compound	space group	case	functional	formation energy [eV]
VSi$_{2}$ (vanadium disilicide)	#139	neutral hydrogen in an interstitial position, V-rich case, periodic cell with 27 atoms	SevenNet-0 (machine-learned potential)	0.96